Computed values

compound & symmetry & system & method & remark & result \\
\hline
Cu2TiSe2Te & #44 & +1.5% biaxial strain in the (001) plane & r2SCAN meta-GGA & - & volume 23.6 Å³ per atom \\
CaAg2O4 & #88 & - & HSE06 hybrid DFT & - & calculated band gap 2.45 eV \\
BaSrZn2Sn2 & P-3m1 & - & DFT (PBEsol) & - & density of states within about 0.2 eV of the Fermi level 0.255 states/eV per atom \\
N & #2 & at 3 GPa & rev-vdW-DF2 & - & electron effective mass 1.12 electron masses \\
GaSnO3 & #162 & on the lattice of AlSnO3 & r2SCAN meta-GGA & - & elastic constant C13 91.28 GPa; elastic constant C33 197.0 GPa; elastic constant C44 11.46 GPa; Poisson's ratio (Hill average) 0.393 \\
Hg2TlAlCl4 & #8 & - & SCAN+rVV10 & doubtful: it includes the strain energy of another functional's geometry & formation energy -1.20 eV per atom \\
Nb2Se5 & #51 & - & DFT-LDA & - & calculated band gap 0.00 eV \\
Ag2MnWO6 & R3 & - & DFT (PBEsol) & - & volume 12.2 Å³ per atom \\